[r²SCAN] Sc segregated at the fcc Cu Σ5 (310)[001] symmetric tilt GB, taking the place of copper atoms, 1.24 solute atoms per square nanometre: shortest Sc-Cu distance = 2.71 Å, Bader charge of the Sc solute = 1.63 e, expansion normal to the boundary, relative to the clean one = 0.08 Å